Computed values

DFT (r2SCAN) predicts that a free-standing 0.76 nm thick (111) film of cobalt monosilicide in #198 (12 atomic layers, inequivalent faces, top face Co-terminated and cut 0.71 Å above the next Si layer, with an ordered Cl overlayer of 3 atoms/nm² on the top face) (remark: magnetic here, unlike the bulk, perhaps spuriously; functionals differ widely on its moments) has a density of states at the Fermi level (per atom of the conductor) of 0.210 states/(eV atom).